We ran r²SCAN-D4//ωB97X-D3(BJ) on the vapor-phase elimination of atomic H from ZrHF$_{2}$ to give ZrF$_{2}$ (remark: not checked against measurements; a ground state's spin is unsure) and found that its bond dissociation energy at 0 K is 3.12 eV.
When the vapor-phase elimination of atomic Br from FeOBr$_{2}$ to give FeOBr is calculated with ωB97M-V//ωB97X-D3(BJ) (remark: not checked against measurements; the double hybrid and the other functionals disagree), the bond dissociation energy at 0 K is 1.53 eV.
When the gas-phase dissociation BHCl2 → BCl2 + H is calculated with CCSD(T)//ωB97X-D3(BJ) (remark: not checked against measurements), the bond dissociation energy at 0 K is 4.46 eV.
When the gas-phase fragmentation of CF$_{3}$OCF=CF$_{2}$ into CF$_{2}$OCFCF$_{2}$ and atomic fluorine (parent molecule: perfluoro(methyl vinyl ether)) is calculated with r²SCAN-D4//ωB97X-D3(BJ) (remark: not checked against measurements), the bond dissociation energy at 0 K is 5.30 eV.
When the gas-phase dissociation Rh(acac)(C2H4) → Rh(acac) + C2H4 (acac: acetylacetonato) is calculated with ωB97M-V//ωB97X-D3(BJ) (remark: not checked against measurements; a ground state's spin is unsure; spin-contaminated), the bond dissociation energy at 0 K is 1.74 eV.
When the vapor-phase elimination of atomic F from SbFBr$_{2}$ to give SbBr$_{2}$ is calculated with r²SCAN-D4//ωB97X-D3(BJ) (remark: not checked against measurements), the bond dissociation energy at 0 K is 4.54 eV.
When the gas-phase dissociation Mo(EtCp)(CO)(NO) → Mo(EtCp)(CO) + NO is calculated with PBE0-D3(BJ)//ωB97X-D3(BJ) (remark: not checked against measurements), the bond dissociation energy at 0 K is 3.34 eV.
We ran PBE0-D3(BJ)//ωB97X-D3(BJ) on the vapor-phase elimination of atomic I from CHFI to give CHF (remark: not checked against measurements) and found that its bond dissociation energy at 0 K is 2.46 eV.
When the gas-phase dissociation SnMe2I2 → SnMeI2 + CH3 is calculated with r²SCAN-D4//ωB97X-D3(BJ) (remark: not checked against measurements), the bond dissociation energy at 0 K is 2.47 eV.
When the gas-phase dissociation SnF2(NH2)2 → SnF2(NH2) + NH2 is calculated with B2GP-PLYP-D3(BJ)//ωB97X-D3(BJ) (remark: not checked against measurements), the bond dissociation energy at 0 K is 3.05 eV.
We ran B2GP-PLYP-D3(BJ)//ωB97X-D3(BJ) on the gas-phase dissociation n-C3F7 → C2F5 + CF2 (parent molecule: heptafluoropropyl radical) (remark: not checked against measurements) and found that its bond dissociation energy at 0 K is 2.29 eV.
We ran B2GP-PLYP-D3(BJ)//ωB97X-D3(BJ) on the gas-phase dissociation TiCl4(OMe2) → TiCl3(OMe2) + Cl (remark: not checked against measurements) and found that its bond dissociation energy at 0 K is 3.24 eV.
When the gas-phase dissociation iBu → Me2C=CH2 + H (parent molecule: isobutyl radical) is calculated with ωB97M-V//ωB97X-D3(BJ) (remark: not checked against measurements), the bond dissociation energy at 0 K is 1.26 eV.
We ran B2GP-PLYP-D3(BJ)//ωB97X-D3(BJ) on the gas-phase dissociation C2F3Br → CFBrCF + F (parent molecule: bromotrifluoroethylene) (remark: not checked against measurements) and found that its bond dissociation energy at 0 K is 5.35 eV.
When the gas-phase dissociation GaMe(SiMe3) → GaMe + SiMe3 is calculated with r²SCAN-D4//ωB97X-D3(BJ) (remark: not checked against measurements), the bond dissociation energy at 0 K is 1.30 eV.
We ran r²SCAN-D4//ωB97X-D3(BJ) on the gas-phase dissociation AlH(NEtMe2) → AlH + NEtMe2 (remark: not checked against measurements) and found that its bond dissociation energy at 0 K is 0.80 eV.
When the gas-phase dissociation CoH(CO)4 → CoH(CO)3 + CO is calculated with B2GP-PLYP-D3(BJ)//ωB97X-D3(BJ) (remark: not checked against measurements), the bond dissociation energy at 0 K is 2.25 eV.
We ran B2GP-PLYP-D3(BJ)//ωB97X-D3(BJ) on the gas-phase dissociation InEt3 → InEt2 + C2H5 (remark: not checked against measurements) and found that its bond dissociation energy at 0 K is 2.39 eV.
When the vapor-phase elimination of atomic Cl from NbCl$_{5}$(OH$_{2}$) to give NbCl$_{4}$(OH$_{2}$) is calculated with PBE0-D3(BJ)//ωB97X-D3(BJ) (remark: not checked against measurements), the bond dissociation energy at 0 K is 2.87 eV.
We ran ωB97M-V//ωB97X-D3(BJ) on the gas-phase dissociation FeCpH(CO) → FeH(CO) + Cp (remark: not checked against measurements) and found that its bond dissociation energy at 0 K is 3.13 eV.
When the gas-phase dissociation GeCl3(OAc) → GeCl3 + OAc is calculated with r²SCAN-D4//ωB97X-D3(BJ) (remark: not checked against measurements), the bond dissociation energy at 0 K is 3.31 eV.
When the gas-phase dissociation AlMe2(OPh) → AlMe2 + OPh is calculated with B2GP-PLYP-D3(BJ)//ωB97X-D3(BJ) (remark: not checked against measurements; spin-contaminated), the bond dissociation energy at 0 K is 4.56 eV.
We ran B2GP-PLYP-D3(BJ)//ωB97X-D3(BJ) on the gas-phase dissociation TiI4 → TiI3 + I (remark: not checked against measurements) and found that its bond dissociation energy at 0 K is 3.07 eV.
We ran CCSD(T)//ωB97X-D3(BJ) on vapor-phase H$_{3}$PO$_{4}$ splitting into neutral PO(OH)$_{2}$ and OH fragments (parent molecule: phosphoric acid) (remark: not checked against measurements) and found that its bond dissociation energy at 0 K is 5.21 eV.
When the vapor-phase elimination of atomic H from GeHFCl to give GeFCl is calculated with CCSD(T)//ωB97X-D3(BJ) (remark: not checked against measurements), the bond dissociation energy at 0 K is 1.16 eV.
When the gas-phase dissociation HfCpF3 → HfF3 + Cp is calculated with B2GP-PLYP-D3(BJ)//ωB97X-D3(BJ) (remark: not checked against measurements), the bond dissociation energy at 0 K is 4.48 eV.
We ran PBE0-D3(BJ)//ωB97X-D3(BJ) on vapor-phase P(NH$_{2}$)$_{3}$ splitting into neutral P(NH$_{2}$)$_{2}$ and NH$_{2}$ fragments (remark: not checked against measurements) and found that its bond dissociation energy at 0 K is 3.38 eV.
When the vapor-phase elimination of atomic F from ReOF$_{2}$ to give ReOF is calculated with B2GP-PLYP-D3(BJ)//ωB97X-D3(BJ) (remark: not checked against measurements), the bond dissociation energy at 0 K is 5.49 eV.
When the gas-phase dissociation MoCl3(OMe) → MoCl2(OMe) + Cl is calculated with CCSD(T)//ωB97X-D3(BJ) (remark: not checked against measurements), the bond dissociation energy at 0 K is 3.34 eV.
We ran B2GP-PLYP-D3(BJ)//ωB97X-D3(BJ) on the gas-phase dissociation AlMe2(StBu) → AlMe2 + StBu (remark: not checked against measurements) and found that its bond dissociation energy at 0 K is 3.95 eV.
We ran PBE0-D3(BJ)//ωB97X-D3(BJ) on the gas-phase dissociation NMe3 → CH2NMe2 + H (parent molecule: trimethylamine) (remark: not checked against measurements) and found that its bond dissociation energy at 0 K is 3.72 eV.
We ran ωB97M-V//ωB97X-D3(BJ) on the vapor-phase elimination of atomic Br from WCl$_{4}$Br to give WCl$_{4}$ (remark: not checked against measurements) and found that its bond dissociation energy at 0 K is 1.93 eV.